{"compound": "quadruple perovskite NaCu3Ru4O12", "method": "r²SCAN", "bulk modulus K [GPa]": 237}
{"compound": "Be12GeSi8B3C9N3", "space_group": "P31m", "system": "(0001)-oriented surface", "method": "r²SCAN", "remark": "may be polar", "surface formation energy [J/m2]": 1.44}
{"compound": "Rb2CoTe3O12", "space_group": "Pmna", "method": "r²SCAN+U", "volume per atom [Å³ per atom]": 13.8}
{"compound": "Be3ReO2(OH)N2", "space_group": "Pm", "method": "HSE", "calculated band gap [eV]": 2.01}
{"compound": "La3Co4Si3BI", "space_group": "Imm2", "method": "r²SCAN", "average surface energy γ_avg of the Wulff particle [J/m2]": 0.60, "fractional area of the dominant set of symmetry-equivalent faces on the Wulff polyhedron [%]": 66, "Wulff shape flatness": 4.04, "elongation of the Wulff shape": 1.01, "sphericity Ψ of the equilibrium particle shape": 0.68, "E_form (5 nm NP) [eV atom⁻¹]": -0.570}
{"compound": "BeAl2SiC3", "space_group": "R3m", "method": "r²SCAN", "volume per atom [Å³ per atom]": 10.1}
{"compound": "Na2Ca3Al8Te16", "space_group": "P222", "method": "r²SCAN", "net spin moment [μ_B/atom]": 0.00}
{"compound": "luzonite-type In3GaAs4", "space_group": "P-43m", "method": "r²SCAN+rVV10", "volume per atom [Å³ per atom]": 26.6}